Calculated properties

[DFT (r2SCAN)] Σ5 (740)/(810)[001] asymmetric tilt grain boundary in fcc Al: minimum Al-Al distance = 2.54 Å
[DFT (r2SCAN)] Σ13 (431)[-111] symmetric tilt grain boundary in CsCl-type RhAl: minimum Al-Al distance = 2.68 Å, nearest-neighbour Al–Rh spacing (minimum) = 2.38 Å, minimum Rh-Rh distance = 2.77 Å
[DFT (r2SCAN)] Σ83 (735)[11-2] symmetric tilt grain boundary in CsCl-type IrAl: minimum Al-Al distance = 2.67 Å, nearest-neighbour Al–Ir spacing (minimum) = 2.35 Å, minimum Ir-Ir distance = 2.57 Å
[rev-vdW-DF2] B2 NiAl (Pm-3m): minimum Al-Al distance = 2.881 Å, nearest Al–Ni separation = 2.495 Å, minimum Ni-Ni distance = 2.881 Å